Within HISS, an O vacancy defect in α-Al2O3 (space group R-3c, rhombohedral) (total spin moment of 0 μB in the 0 charge state and 1 μB in the -1 charge state) (remark: one charge is never the lowest (negative U); this method missed its lab check) is found to have a transition level ε(-/0) measured from the VBM of 8.68 eV and a transition level ε(-/0) measured down from the CBM of 0.76 eV.